Computed values

At the RPBE on r2SCAN geometries level, In migration by the vacancy mechanism in NbAl3 (I4/mmm) (on Al's site, paired with a vacancy of Al, rich limits set by the pure elements or spontaneous vacancies, ignoring other compounds) (remark: the same calculation in r2SCAN missed its lab check; diffusion in real samples may be far faster) shows a Q with thermal equilibrium vacancies (Nb-rich limit) of 2.22 eV and a Q with thermal equilibrium vacancies (Al-rich limit) of 2.78 eV.